SrCF (C2/m) / DFT (r2SCAN) / average volume per atom 17.7 Å^3/atom
CaLaPdGa (F4̄3m, cubic) / DFT-LDA / density of states N(E) averaged over approximately EF ± 0.2 eV 0.706 states/eV per atom / ⟨vF⟩ 4.154 10⁵ m/s